elpasolite Rb2KGaF6 (Fm-3m), element: Rb; r2SCAN, initial state alone; site-averaged Rb 3d5/2 BE (initial-state approximation): 105.39 eV; initial-state ΔE_B of Rb 3d5/2 (max − min over sites): 0.00 eV